DFT results

amorphous In-Ga-Zn oxide (In:Ga:Zn = 3:1:2), O atom (bonded to 2 In, 1 Ga and 1 Zn; 3.50 Å from the defect) at interstitial H (charge -1; as a hydroxyl; nearest metals Ga at 2.4 Å, In at 2.6 Å, Zn at 2.7 Å, In at 2.7 Å and In at 2.9 Å); r2SCAN meta-GGA (remark: not checked against measurements; a learned potential made the glass; metals trap two of the electrons, and in HSE06 such forms are almost never as stable as charge +1; includes a lasting rearrangement of the glass; without the cell's charged background, about 0.2 eV higher per unit of positive charge; with the core hole its sign may differ); O 1s BE shift (initial state only) vs. mean O BE of the defect-free film: 0.10 eV; initial-state O 1s core-level binding energy shift relative to the same atom in the defect-free structure: -0.04 eV
a-InGaZnO (In:Ga:Zn = 2:1:1), O atom (bonded to 1 In, 1 Ga and 2 Zn; to 1 In, 1 Ga and 1 Zn without the defect; 2.50 Å from the defect) at an O vacancy holding two H (charge 0; as two H on metals; the missing O was bonded to 1 In, 1 Ga and 1 Zn; nearest metals Zn at 1.5 Å, Ga at 2.0 Å, In at 2.2 Å, Ga at 2.8 Å and Zn at 3.7 Å); r2SCAN meta-GGA (remark: not checked against measurements; a learned potential made the glass; with the core hole its sign may differ); O 1s BE shift (initial state only) vs. mean O BE of the defect-free film: -0.14 eV; initial-state O 1s core-level binding energy shift relative to the same atom in the defect-free structure: 0.07 eV
low-density a-InGaZnO₄ (ρ = 4.75 g/cm³), O atom (bonded to 1 Ga and 2 Zn; 3.37 Å from the defect) at an O vacancy (charge 0; the missing O was bonded to 1 In and 3 Zn; nearest metals Zn at 1.6 Å, In at 1.6 Å, Zn at 2.3 Å, Zn at 3.0 Å and Zn at 3.1 Å); r2SCAN meta-GGA (remark: not checked against measurements; a learned potential made the glass; includes a lasting rearrangement of the glass; with the core hole its sign may differ); O 1s BE shift (initial state only) vs. mean O BE of the defect-free film: -0.11 eV; initial-state O 1s core-level binding energy shift relative to the same atom in the defect-free structure: 0.02 eV
a-InGaZnO (In:Ga:Zn = 4:1:1), O atom (neighbours Ga at 1.88 Å (which has 5 O), In at 2.03 Å (5 O), In at 2.15 Å (6 O); 2.77 Å from the defect) at interstitial H (charge -1; as H on metal; nearest metals Zn at 1.8 Å, In at 1.8 Å, In at 2.8 Å, Ga at 2.9 Å and In at 3.0 Å); r2SCAN meta-GGA (remark: not checked against measurements; a learned potential made the glass; usually not the lowest form at this charge; without the cell's charged background, about 0.2 eV higher per unit of positive charge; with the core hole its sign may differ); O 1s BE shift (initial state only) vs. mean O BE of the defect-free film: -0.23 eV; initial-state O 1s core-level binding energy shift relative to the same atom in the defect-free structure: -0.51 eV